DFT results

## CsNa2As (R3m)
DFT (r2SCAN) results
ΔE_f: -0.5 eV/atom

## BaSbAs2 (C2/m)
hybrid DFT (HSE06) results
remark: doubtful: it includes the strain energy of another functional's geometry
ΔE_f: -0.7 eV/atom